DFT results

InBr (space group Fm-3m) by AFQMC => E_coh per atom 2.748 eV/atom
CS2 (space group C2/c) by AFQMC => E_coh per atom 4.202 eV/atom
LiHIBr (space group Cm) by AFQMC => E_coh per atom 2.557 eV/atom
LiZn2InO4 (space group I-42m) by AFQMC => E_coh per atom 4.036 eV/atom
hexagonal CdS by AFQMC => E_coh per atom 2.879 eV/atom; vs measured: cohesive energy 538 kJ/mol, or 2.79 eV per atom (heats of formation)
NiAs-type MgSe (space group P63/mmc) by AFQMC => E_coh per atom 3.590 eV/atom; vs measured: MgSe (phase not stated): cohesive energy 662 kJ/mol (heats of formation)
SrSiN2 (space group I-42d) by AFQMC => E_coh per atom 5.351 eV/atom
chalcopyrite BeGeN2 by AFQMC => E_coh per atom 5.090 eV/atom
KCN (space group Pmmn) by AFQMC => E_coh per atom 4.831 eV/atom
MgZnSi2P4 (space group I-4) by AFQMC => E_coh per atom 3.752 eV/atom
AgAlS2 (space group P-4m2) by AFQMC => E_coh per atom 4.018 eV/atom
GeBr2 (space group P-3m1) by AFQMC => E_coh per atom 2.821 eV/atom
K2InH5 (space group P4/mmm) by AFQMC => E_coh per atom 2.090 eV/atom
NaAgBr2 (space group R-3m) by AFQMC => E_coh per atom 2.835 eV/atom
SrSbPO6 (space group P312) by AFQMC => E_coh per atom 4.963 eV/atom
TlBiSe2 (space group R3m) by AFQMC => E_coh per atom 3.023 eV/atom
SrCaI4 (space group P2/m) by AFQMC => E_coh per atom 3.461 eV/atom
Cs2MgH4 (space group I4/mmm) by AFQMC => E_coh per atom 2.126 eV/atom
SrH2CdO2Cl2 (space group P3m1) by AFQMC => E_coh per atom 3.729 eV/atom
PbH2CdO2Cl2 (space group P3m1) by AFQMC => E_coh per atom 3.361 eV/atom
CsInI2 (space group R-3m) by AFQMC => E_coh per atom 2.695 eV/atom
AgBO2 (space group C2/c) by AFQMC => E_coh per atom 5.220 eV/atom
NaGaH4 (space group F-43m) by AFQMC => E_coh per atom 2.348 eV/atom
CaOF (space group C2/m) by AFQMC => E_coh per atom 4.987 eV/atom
Li2AgPSe2S2 (space group Fmm2) by AFQMC => E_coh per atom 3.351 eV/atom
NaAlGeO4 (space group I-4) by AFQMC => E_coh per atom 5.282 eV/atom
AsSeCl (space group P3m1) by AFQMC => E_coh per atom 2.694 eV/atom
NaO (space group C2/m) by AFQMC => E_coh per atom 3.144 eV/atom
NaHF (space group C2/m) by AFQMC => E_coh per atom 3.398 eV/atom
K2InGaH4 (space group Amm2) by AFQMC => E_coh per atom 2.301 eV/atom
Mg2GeSiN4 (space group I-4) by AFQMC => E_coh per atom 4.934 eV/atom
TlHS (space group P-1) by AFQMC => E_coh per atom 2.627 eV/atom